| crystal | symmetry | method | formation energy [eV per atom] |
|---|---|---|---|
| B4 C3 V3 W2 | No. 187 | r²SCAN | -0.49 |
| InMoO | P2/m | r²SCAN | -1.00 |